Computed values

Compound; Space group; System; Functional; Remark; Result
CsKBr2; R-3m; at 3 GPa; BLYP+D3; -; wavenumber of the lowest-lying optical phonon at the Brillouin zone centre (negative if imaginary) 66.87 cm-1
FrBa2F5 (francium barium fluoride); I4/mmm; at the lattice parameters of FrPb2F5; r2SCAN; -; "wavenumber of the lowest-lying optical phonon at the Brillouin zone centre (negative if imaginary) -80.35 cm-1; one-third of the trace of the high-frequency dielectric tensor 2.534; isotropically averaged refractive index n(λ → ∞) 1.592; n_e − n_o -0.021"
LaCrO3; R-3c; -; PBEsol; not the ground state; wavenumber of the lowest-lying optical phonon at the Brillouin zone centre (negative if imaginary) 48.44 cm-1
MgCd2Te3; Cmc21; -0.75% uniaxial strain along [001]; PBEsol; -; wavenumber of the lowest-lying optical phonon at the Brillouin zone centre (negative if imaginary) 28.38 cm-1